{"compound": "LaPdCd", "space_group": "P31m", "method": "r²SCAN", "electronic density of states near the Fermi level (within about 0.4 eV) [states/eV per atom]": 0.683}
{"compound": "PtAgCu6", "space_group": "P4/mmm", "system": "neutral platinum antisite on the silver site, 32-atom simulation cell", "method": "HSE06", "electronic density of states near the Fermi level (within about 0.4 eV) [states/eV per atom]": 0.189}
{"compound": "Ag5ZnIn", "space_group": "P4/mmm", "method": "HSE03", "electronic density of states near the Fermi level (within about 0.4 eV) [states/eV per atom]": 0.306}
{"compound": "MnRu2As", "space_group": "Fm-3m", "system": "neutral ruthenium antisite on the manganese site, 32-atom simulation cell", "method": "r²SCAN", "electronic density of states near the Fermi level (within about 0.4 eV) [states/eV per atom]": 0.553, "electron spin polarization in an energy window around EF [%]": 76.34, "total magnetic moment per cell [Bohr magnetons]": 28.82, "highest spin moment of any atom [Bohr magnetons]": 3.718}